Q: What does r2SCAN give for NaBa₄Ga₂B₈O₁₈Br₃ (space group P4₂nm)?
A: The magnitude of e²qQ/h at the Ba site is 51.5 MHz, the max. NQR freq. (Ba) is 29.2 MHz, the EFG tensor eigenvalue Vzz for Ga is -1.64 ×10²¹ V/m², the electric field gradient asymmetry η at the gallium nucleus is 0.12, the magnitude of e²qQ/h at the Ga site is 6.78 MHz and the max. NQR freq. (Ga) is 3.40 MHz.

Q: What does r2SCAN give for AlRuO₄ (space group P2₁/c)?
A: The magnitude of e²qQ/h at the Ru site is 63.3 MHz and the max. NQR freq. (Ru) is 16.8 MHz.

Task: estimate the r2SCAN+U+rVV10 result for ZnMnIn₂Br₆ (space group P1).
Answer: magnitude of e²qQ/h at the Mn site 22.2 MHz and max. NQR freq. (Mn) 5.91 MHz

Q: What does r2SCAN give for ThRu2B2 (space group Fddd)?
A: The magnitude of e²qQ/h at the Ru site is 131 MHz, the max. NQR freq. (Ru) is 38.8 MHz, the EFG tensor eigenvalue Vzz for B is -1.02 ×10²¹ V/m², the electric field gradient asymmetry η at the boron nucleus is 0.84, the magnitude of e²qQ/h at the B site is 0.998 MHz and the max. NQR freq. (B) is 0.554 MHz.

Task: estimate the r2SCAN result for Ca₂PdAu (space group P4/mmm).
Answer: magnitude of e²qQ/h at the Pd site 10.8 MHz and max. NQR freq. (Pd) 3.25 MHz

Task: estimate the r2SCAN result for Ni4GaGe (space group Pmc21).
Answer: magnitude of e²qQ/h at the Ge site 34.2 MHz and max. NQR freq. (Ge) 5.70 MHz

Q: What does r2SCAN+rVV10 give for C14H14B2N2O12Pt (space group P-1)?
A: The magnitude of e²qQ/h at the B site is 2.92 MHz and the max. NQR freq. (B) is 1.48 MHz.

Task: estimate the r2SCAN+rVV10 result for C₁₄H₁₅BrINO₂ (space group P-1).
Answer: magnitude of e²qQ/h at the I site 1879 MHz, max. NQR freq. (I) 563 MHz, EFG tensor eigenvalue Vzz for Br 73.5 ×10²¹ V/m², electric field gradient asymmetry η at the bromine nucleus 0.11, magnitude of e²qQ/h at the Br site 549 MHz and max. NQR freq. (Br) 275 MHz

Q: What does r2SCAN+rVV10 give for CsBiSiS4 (space group P21/c)?
A: The magnitude of e²qQ/h at the Bi site is 90.4 MHz, the max. NQR freq. (Bi) is 15.1 MHz, the EFG tensor eigenvalue Vzz for Si is 1.43 ×10²¹ V/m² and the electric field gradient asymmetry η at the silicon nucleus is 0.56.

Q: What does r2SCAN give for Mn7GeN2 (space group P4/mmm)?
A: The magnitude of e²qQ/h at the N site is 0.157 MHz and the max. NQR freq. (N) is 0.118 MHz.

Task: estimate the r2SCAN+rVV10 result for K₂MnHf₃S₈ (space group R3m).
Answer: magnitude of e²qQ/h at the Hf site 529 MHz and max. NQR freq. (Hf) 113 MHz

Task: estimate the r2SCAN+rVV10 result for Na₃Sr₃GaAs₄ (space group P6₃mc).
Answer: magnitude of e²qQ/h at the Sr site 20.0 MHz, max. NQR freq. (Sr) 3.06 MHz, EFG tensor eigenvalue Vzz for Ga 3.00 ×10²¹ V/m², electric field gradient asymmetry η at the gallium nucleus 0.00, magnitude of e²qQ/h at the Ga site 12.4 MHz and max. NQR freq. (Ga) 6.20 MHz